Relaxed structures from a DFT study of O on As's site at the As core of the Lomer edge dislocation in GaAs (F-43m)

They can include metastable forms and reference structures, such as a clean host or a free molecule. Learned potentials proposed many of the starting structures, and made any amorphous part.

The defect in the dipole's cell (As279Ga280O, charge +1), relaxed in r2SCAN:
560
Lattice="19.9079 -20.1493 -2.0116 19.9108 20.1493 1.9971 0 0 16.0337" pbc="T T T"
Ga 20.254 -6.568 -0.291
As 18.607 -10.632 -0.074
As 22.245 -5.12 -0.087
Ga 19.945 -18.003 -0.008
As 22.043 -16.565 -0.007
As 18.073 -16.506 -0.006
Ga 20.418 -12.25 -0.024
Ga 24.485 -12.326 0
Ga 16.598 -12.062 -0.05
Ga 12.639 -11.97 -0.006
As 22.471 -10.858 0.042
As 26.535 -10.896 -0.002
As 10.618 -10.672 -0.005
As 14.648 -10.662 -0.006
Ga 8.621 -6.675 -0.003
Ga 12.578 -6.672 -0.004
Ga 16.454 -6.537 0.002
Ga 24.359 -6.471 0.008
Ga 28.464 -6.382 -0.007
Ga 32.581 -6.381 -0.011
As 10.6 -5.357 -0.004
As 6.719 -5.221 -0.003
As 14.468 -5.206 0
As 18.325 -5.037 -0.043
As 26.342 -4.984 -0.016
As 34.69 -4.976 -0.013
As 30.52 -4.858 -0.012
Ga 9.389 -1.237 -0.003
Ga 11.823 -1.232 -0.003
Ga 5.547 -0.822 -0.002
Ga 15.666 -0.814 -0.001
Ga 1.535 -0.742 -0.001
Ga 19.685 -0.743 -0.013
Ga 23.719 -0.704 -0.008
Ga 37.318 -0.697 -0.014
Ga 27.818 -0.621 -0.011
Ga 33.229 -0.619 -0.012
As 20.458 -7.886 1.863
As 19.551 -19.4 1.998
Ga 18.287 -15.081 1.993
Ga 22.252 -15.136 1.991
As 20.326 -13.656 1.992
As 24.353 -13.747 2.01
As 16.507 -13.464 1.965
Ga 18.535 -9.353 1.999
Ga 26.514 -9.397 2
Ga 10.609 -9.332 2.001
Ga 14.623 -9.32 2.001
Ga 22.451 -9.333 2.001
As 8.601 -8.016 2.001
As 12.616 -8.013 1.999
As 16.577 -7.925 1.993
As 24.473 -7.932 1.999
As 28.517 -7.878 1.995
Ga 10.608 -4.026 2.001
Ga 6.839 -3.862 2.002
Ga 14.372 -3.855 2.007
Ga 22.083 -3.66 1.956
Ga 18.163 -3.636 1.99
Ga 26.21 -3.526 1.989
Ga 34.826 -3.52 1.992
Ga 30.521 -3.363 1.992
As 8.784 -2.508 2.002
As 12.429 -2.505 2.003
As 5.115 -2.212 2.003
As 16.11 -2.223 1.99
As 20.045 -2.159 1.985
As 24.021 -2.169 1.968
As 36.987 -2.115 1.991
As 28.214 -2.03 1.99
As 32.823 -2.022 1.992
Ga 8.187 1.905 2.004
Ga 13.053 1.908 2.002
Ga 4.054 2.096 2.005
Ga 17.182 2.095 1.998
Ga 21.191 2.14 1.996
Ga 25.127 2.197 1.996
Ga 35.921 2.211 1.989
Ga 28.797 2.68 1.993
Ga 32.267 2.694 1.991
As 10.62 3.101 2.002
As 6.243 3.464 2.005
As 14.996 3.463 2
As 19.1 3.579 1.998
As 23.069 3.629 1.996
As 26.77 3.923 1.995
As 34.292 3.949 1.989
As 30.527 4.281 1.992
Ga 8.626 7.703 2.003
Ga 12.646 7.71 2.001
Ga 16.717 7.861 1.999
Ga 20.706 7.895 1.997
Ga 24.599 8.002 1.996
Ga 28.512 8.168 1.994
As 10.629 9.237 2.002
As 14.637 9.261 2
As 18.692 9.333 1.998
As 22.613 9.392 1.996
As 26.504 9.468 1.995
Ga 24.638 13.585 1.995
Ga 16.763 13.679 1.999
Ga 20.77 13.672 1.997
As 18.82 15.122 1.997
As 22.781 15.112 1.996
Ga 20.361 -6.476 3.944
Ga 19.944 -17.995 3.999
As 22.04 -16.555 3.999
As 18.072 -16.497 3.998
Ga 24.432 -12.269 4
Ga 20.436 -12.237 4.001
Ga 16.546 -12.127 3.998
Ga 12.628 -11.971 4.003
As 26.517 -10.884 4.001
As 22.446 -10.797 3.994
As 10.609 -10.673 4.004
As 14.635 -10.67 4.001
As 18.533 -10.739 4.002
Ga 8.626 -6.674 4.005
Ga 12.588 -6.673 4.004
Ga 16.487 -6.563 4
Ga 24.382 -6.467 4.003
Ga 28.473 -6.377 3.999
Ga 32.584 -6.379 3.997
As 10.607 -5.359 4.004
As 6.721 -5.222 4.005
As 14.495 -5.224 4.004
As 18.35 -5.044 3.993
As 22.314 -5.042 3.99
As 26.358 -4.977 3.997
As 34.693 -4.974 3.997
As 30.526 -4.855 3.998
Ga 9.393 -1.236 4.007
Ga 11.826 -1.234 4.008
Ga 5.548 -0.822 4.008
Ga 15.682 -0.831 4
Ga 19.69 -0.753 3.998
Ga 1.535 -0.741 4.008
Ga 23.709 -0.735 3.984
Ga 37.319 -0.695 3.995
Ga 27.817 -0.624 3.995
Ga 33.23 -0.618 3.996
As 7.745 0.531 4.008
As 13.485 0.523 4.002
As 3.673 0.697 4.009
As 17.557 0.686 3.999
As 21.585 0.731 3.996
As 25.607 0.787 3.99
As 35.428 0.825 3.994
As 29.288 1.34 3.996
As 31.777 1.352 3.995
Ga 10.627 4.625 4.007
Ga 6.415 4.902 4.01
Ga 14.838 4.905 4.004
Ga 18.888 5.002 4.002
Ga 22.853 5.045 4.002
Ga 26.68 5.294 4.001
Ga 34.398 5.343 3.979
Ga 30.532 5.582 3.996
As 8.591 6.207 4.009
As 12.658 6.208 4.005
As 16.8 6.407 4.003
As 20.816 6.471 4.002
As 24.667 6.622 4
As 28.515 6.831 3.999
As 32.54 6.847 3.994
Ga 10.626 10.743 4.006
Ga 14.646 10.752 4.004
Ga 18.689 10.78 4.003
Ga 22.611 10.787 4
Ga 26.511 10.815 3.999
As 16.679 12.219 4.003
As 20.67 12.249 4.001
As 24.56 12.216 3.999
As 12.634 12.272 4.005
Ga 22.977 16.524 4.001
Ga 19.008 16.554 4.002
As 21.089 18.003 4.001
As 19.549 -19.394 6.005
Ga 18.289 -15.084 6.005
Ga 22.256 -15.133 6.004
As 20.329 -13.661 6.004
As 24.343 -13.725 6.003
As 16.479 -13.502 6.006
Ga 22.445 -9.353 6.003
Ga 26.506 -9.39 6.002
Ga 10.607 -9.331 6.008
Ga 14.62 -9.327 6.006
Ga 18.528 -9.345 6.006
As 8.6 -8.016 6.009
As 12.616 -8.015 6.007
As 16.571 -7.927 6.006
As 20.465 -7.885 6.004
As 24.465 -7.931 6.003
As 28.516 -7.876 6.002
Ga 10.61 -4.028 6.009
Ga 6.839 -3.862 6.01
Ga 14.38 -3.864 6.008
Ga 18.162 -3.633 6.005
Ga 22.118 -3.61 6.004
Ga 26.221 -3.522 6.002
Ga 34.827 -3.518 6.001
Ga 30.525 -3.359 6.001
As 8.785 -2.511 6.009
As 12.435 -2.512 6.009
As 5.115 -2.212 6.012
As 16.111 -2.224 6.006
As 20.047 -2.157 6.005
As 24.05 -2.138 6.004
As 36.988 -2.113 6
As 28.222 -2.024 6.002
As 32.826 -2.019 6.001
Ga 8.184 1.909 6.012
Ga 13.059 1.904 6.007
Ga 4.048 2.103 6.011
Ga 17.184 2.09 6.005
Ga 21.193 2.132 6.004
Ga 25.121 2.176 6.004
Ga 35.92 2.218 5.996
Ga 28.798 2.676 6.001
Ga 32.271 2.7 5.994
As 10.62 3.101 6.01
As 6.239 3.468 6.015
As 14.999 3.462 6.007
As 19.101 3.575 6.006
As 23.069 3.623 6.004
As 26.764 3.908 6.002
As 34.294 3.96 5.987
As 30.525 4.282 6
Ga 8.609 7.715 6.011
Ga 12.64 7.714 6.008
Ga 16.714 7.862 6.007
Ga 20.704 7.895 6.005
Ga 24.596 8.002 6.003
Ga 28.506 8.167 6.002
As 10.622 9.24 6.009
As 14.634 9.262 6.008
As 18.69 9.334 6.006
As 22.61 9.392 6.004
As 26.5 9.468 6.003
Ga 24.64 13.585 6.003
Ga 16.764 13.68 6.008
Ga 20.771 13.673 6.006
As 18.821 15.123 6.007
As 22.782 15.113 6.005
Ga 19.945 -17.994 8.011
As 22.04 -16.555 8.01
As 18.072 -16.496 8.012
Ga 24.432 -12.269 8.006
Ga 20.436 -12.237 8.009
Ga 16.546 -12.127 8.014
Ga 12.628 -11.972 8.011
As 26.517 -10.884 8.004
As 22.446 -10.797 8.013
As 10.608 -10.675 8.011
As 14.635 -10.67 8.011
As 18.533 -10.739 8.01
Ga 8.626 -6.675 8.014
Ga 12.588 -6.673 8.011
Ga 16.487 -6.563 8.013
Ga 24.382 -6.467 8.003
Ga 28.473 -6.377 8.005
Ga 32.584 -6.379 8.005
As 10.607 -5.36 8.012
As 6.721 -5.223 8.014
As 14.495 -5.224 8.011
As 18.35 -5.044 8.017
As 22.314 -5.042 8.019
As 26.358 -4.977 8.008
As 34.693 -4.974 8.005
As 30.526 -4.855 8.005
Ga 9.392 -1.236 8.011
Ga 11.826 -1.234 8.009
Ga 5.545 -0.819 8.015
Ga 15.682 -0.831 8.012
Ga 19.691 -0.753 8.012
Ga 1.533 -0.737 8.016
Ga 23.711 -0.734 8.023
Ga 37.318 -0.69 8.003
Ga 27.821 -0.622 8.009
Ga 33.231 -0.613 8.005
As 7.744 0.531 8.014
As 13.485 0.523 8.011
As 3.67 0.702 8.016
As 17.557 0.686 8.011
As 21.585 0.731 8.012
As 25.609 0.788 8.017
As 35.427 0.831 8.003
As 29.295 1.342 8.007
As 31.786 1.362 8.005
Ga 10.622 4.629 8.012
Ga 6.402 4.917 8.014
Ga 14.836 4.906 8.01
Ga 18.887 5.002 8.008
Ga 22.851 5.045 8.007
Ga 26.677 5.292 8.003
Ga 34.377 5.318 8.004
Ga 30.527 5.581 8.005
As 8.585 6.212 8.013
As 12.655 6.209 8.012
As 16.798 6.408 8.01
As 20.815 6.47 8.008
As 24.665 6.622 8.006
As 28.511 6.83 8.004
As 32.536 6.843 8.004
Ga 10.623 10.746 8.013
Ga 14.646 10.753 8.012
Ga 18.689 10.78 8.011
Ga 22.61 10.786 8.008
Ga 26.511 10.814 8.007
As 16.679 12.219 8.011
As 20.67 12.248 8.009
As 24.56 12.216 8.007
As 12.633 12.272 8.012
Ga 22.976 16.525 8.01
Ga 19.008 16.556 8.011
As 21.088 18.005 8.01
Ga 20.361 -6.477 8.064
As 19.55 -19.4 10.013
Ga 18.287 -15.081 10.017
Ga 22.252 -15.136 10.017
As 20.326 -13.656 10.017
As 24.353 -13.746 9.996
As 16.508 -13.463 10.048
Ga 18.534 -9.353 10.013
Ga 26.514 -9.397 10.005
Ga 10.608 -9.333 10.015
Ga 14.623 -9.321 10.012
Ga 22.451 -9.333 10.006
As 8.601 -8.017 10.018
As 12.616 -8.014 10.015
As 16.577 -7.926 10.02
As 24.473 -7.932 10.006
As 28.517 -7.878 10.009
Ga 10.608 -4.027 10.016
Ga 6.838 -3.862 10.016
Ga 14.372 -3.855 10.008
Ga 18.163 -3.636 10.02
Ga 26.21 -3.526 10.015
Ga 34.826 -3.518 10.008
Ga 30.521 -3.362 10.01
As 8.784 -2.51 10.015
As 12.428 -2.505 10.014
As 5.114 -2.212 10.018
As 16.11 -2.224 10.021
As 20.045 -2.159 10.025
As 24.022 -2.168 10.039
As 36.987 -2.113 10.006
As 28.215 -2.029 10.014
As 32.823 -2.02 10.008
Ga 8.183 1.909 10.016
Ga 13.052 1.909 10.011
Ga 4.048 2.103 10.021
Ga 17.182 2.095 10.012
Ga 21.191 2.14 10.013
Ga 25.128 2.197 10.012
Ga 35.921 2.219 10.009
Ga 28.799 2.68 10.01
Ga 32.272 2.701 10.016
As 10.617 3.103 10.014
As 6.239 3.468 10.014
As 14.996 3.463 10.014
As 19.099 3.579 10.013
As 23.069 3.63 10.013
As 26.771 3.923 10.01
As 34.296 3.961 10.021
As 30.528 4.284 10.011
Ga 8.609 7.715 10.016
Ga 12.64 7.714 10.016
Ga 16.714 7.861 10.014
Ga 20.704 7.895 10.013
Ga 24.596 8.001 10.01
Ga 28.505 8.165 10.009
As 10.622 9.24 10.016
As 14.634 9.262 10.015
As 18.69 9.333 10.014
As 22.61 9.391 10.011
As 26.5 9.468 10.01
Ga 24.64 13.585 10.011
Ga 16.764 13.68 10.016
Ga 20.771 13.673 10.014
As 18.821 15.123 10.014
As 22.782 15.112 10.013
As 20.458 -7.886 10.146
Ga 22.083 -3.66 10.052
Ga 19.945 -18.003 12.018
As 22.043 -16.565 12.015
As 18.073 -16.506 12.016
Ga 20.418 -12.25 12.033
Ga 24.485 -12.326 12.007
Ga 12.64 -11.97 12.021
As 22.471 -10.858 11.964
As 26.534 -10.896 12.007
As 10.619 -10.671 12.022
As 14.648 -10.662 12.019
Ga 8.621 -6.675 12.022
Ga 12.578 -6.673 12.018
Ga 16.454 -6.537 12.011
Ga 24.359 -6.471 11.997
Ga 28.464 -6.382 12.011
Ga 32.581 -6.381 12.012
As 10.6 -5.358 12.021
As 6.718 -5.222 12.021
As 14.468 -5.207 12.014
As 26.342 -4.984 12.02
As 34.69 -4.975 12.012
As 30.52 -4.858 12.014
Ga 9.389 -1.237 12.018
Ga 11.822 -1.232 12.019
Ga 5.547 -0.822 12.022
Ga 15.666 -0.814 12.012
Ga 1.534 -0.741 12.024
Ga 19.685 -0.743 12.023
Ga 23.719 -0.704 12.015
Ga 37.318 -0.695 12.011
Ga 27.819 -0.62 12.015
Ga 33.23 -0.617 12.013
As 7.743 0.532 12.02
As 13.474 0.531 12.017
As 3.672 0.697 12.023
As 17.551 0.692 12.017
As 21.582 0.74 12.018
As 25.618 0.807 12.015
As 35.428 0.825 12.011
As 29.289 1.343 12.015
As 31.778 1.353 12.014
Ga 10.626 4.626 12.019
Ga 6.415 4.901 12.019
Ga 14.837 4.905 12.018
Ga 18.887 5.004 12.018
Ga 22.853 5.048 12.017
Ga 26.682 5.299 12.015
Ga 34.399 5.344 12.03
Ga 30.532 5.583 12.015
As 8.59 6.207 12.018
As 12.657 6.208 12.019
As 16.799 6.408 12.019
As 20.816 6.472 12.018
As 24.668 6.625 12.015
As 28.517 6.834 12.016
As 32.541 6.848 12.015
Ga 10.626 10.743 12.02
Ga 14.646 10.752 12.02
Ga 18.689 10.779 12.019
Ga 22.611 10.786 12.016
Ga 26.511 10.813 12.015
As 16.679 12.218 12.019
As 20.67 12.248 12.017
As 24.561 12.215 12.016
As 12.634 12.272 12.02
Ga 22.976 16.525 12.017
Ga 19.007 16.555 12.018
As 21.088 18.005 12.016
Ga 16.598 -12.062 12.062
As 18.607 -10.632 12.086
As 22.246 -5.12 12.094
As 18.325 -5.037 12.053
Ga 20.255 -6.568 12.299
As 19.55 -19.402 14.022
Ga 22.262 -15.151 14.021
Ga 18.287 -15.096 14.022
As 24.36 -13.754 14.02
As 20.332 -13.68 14.021
As 16.496 -13.492 14.023
Ga 22.832 -9.666 14.02
Ga 26.551 -9.427 14.019
Ga 10.622 -9.329 14.026
Ga 14.643 -9.328 14.023
Ga 18.687 -9.053 14.022
As 8.609 -8.017 14.026
As 12.635 -8.01 14.024
As 16.575 -7.882 14.024
As 24.498 -7.919 14.019
As 28.523 -7.878 14.019
O 20.037 -7.582 14.021
Ga 10.602 -4.026 14.025
Ga 6.836 -3.862 14.026
Ga 14.366 -3.854 14.024
Ga 18.116 -3.595 14.022
Ga 22.129 -3.588 14.021
Ga 26.213 -3.519 14.019
Ga 34.826 -3.52 14.017
Ga 30.521 -3.362 14.018
As 8.78 -2.507 14.024
As 12.422 -2.505 14.025
As 5.113 -2.212 14.027
As 16.08 -2.195 14.022
As 20.035 -2.155 14.022
As 24.054 -2.119 14.02
As 36.987 -2.115 14.015
As 28.218 -2.026 14.019
As 32.823 -2.022 14.017
Ga 8.187 1.905 14.026
Ga 13.052 1.91 14.023
Ga 4.054 2.096 14.028
Ga 17.18 2.096 14.022
Ga 21.191 2.144 14.021
Ga 25.127 2.197 14.021
Ga 35.921 2.211 14.016
Ga 28.797 2.681 14.019
Ga 32.267 2.694 14.018
As 10.619 3.102 14.024
As 6.243 3.464 14.024
As 14.995 3.464 14.023
As 19.098 3.58 14.022
As 23.069 3.631 14.021
As 26.77 3.923 14.019
As 34.292 3.95 14.02
As 30.527 4.282 14.019
Ga 8.626 7.703 14.024
Ga 12.646 7.711 14.024
Ga 16.716 7.861 14.023
Ga 20.706 7.896 14.022
Ga 24.599 8.003 14.02
Ga 28.513 8.17 14.02
As 10.629 9.237 14.024
As 14.636 9.261 14.024
As 18.692 9.333 14.023
As 22.613 9.392 14.021
As 26.505 9.469 14.02
Ga 24.638 13.585 14.02
Ga 16.763 13.679 14.023
Ga 20.77 13.672 14.022
As 18.82 15.123 14.022
As 22.781 15.112 14.021
As 7.744 0.532 16.032
As 13.475 0.531 16.03
As 3.673 0.697 16.033
As 17.551 0.692 16.026
As 21.582 0.74 16.024
As 25.618 0.806 16.027
As 35.427 0.823 16.019
As 29.289 1.342 16.022
As 31.778 1.352 16.021
Ga 10.63 4.623 16.03
Ga 6.421 4.894 16.032
Ga 14.838 4.905 16.029
Ga 18.888 5.004 16.027
Ga 22.853 5.048 16.026
Ga 26.681 5.299 16.024
Ga 34.385 5.328 16.021
Ga 30.53 5.582 16.022
As 8.594 6.204 16.03
As 12.659 6.207 16.029
As 16.8 6.408 16.028
As 20.816 6.472 16.026
As 24.667 6.625 16.025
As 28.516 6.834 16.024
As 32.54 6.846 16.021
Ga 10.632 10.736 16.03
Ga 14.648 10.75 16.029
Ga 18.69 10.779 16.027
Ga 22.613 10.786 16.025
Ga 26.517 10.814 16.024
As 16.679 12.218 16.028
As 20.671 12.248 16.026
As 24.564 12.215 16.024
As 12.634 12.271 16.029
Ga 22.975 16.524 16.025
Ga 19.007 16.554 16.027
As 21.088 18.003 16.025
